Calculated properties

| crystal | space group | method | result |
|---|---|---|---|
| PtCuF<sub>6</sub> | Cc | r²SCAN shifted to the HSE06 gap | refractive index at 589 nm (at 6° from a) 1.83; refractive index at 589 nm (along b) 1.85; refractive index at 589 nm (nearly perpendicular to the ab plane) 1.89 |
| CeLa<sub>3</sub>Tl<sub>4</sub>S<sub>8</sub> | R-3m | r²SCAN+rVV10 | energy above hull 7 meV/atom; cohesive energy 4.91 eV/atom; density 5.90 g/cm³; formation energy with spin-orbit coupling -1.682 eV/atom |
| Ru<sub>4</sub>Ba<sub>7</sub>O<sub>15</sub>Cl<sub>2</sub> | R-3m | r²SCAN | absorption of a small sphere in water (400 to 700 nm) 4.1 μm²/μm³; absorption of a small sphere in water (700 to 1350 nm) 5.0 μm²/μm³ |
| RuW<sub>2</sub>Ta<sub>8</sub> | C2/m | r²SCAN | shear modulus 78.0 GPa; Young's modulus 210 GPa; Poisson ratio 0.35; density 16.9 g/cm³; hydrostatic bulk modulus 233 GPa; universal anisotropy index 0.31 |